Simulation summary

According to HSE06 with spin-orbit coupling where it matters, at 300 K, AlCuSeS in #24 has a HSE06 hole DOS mass of 1.24 m0.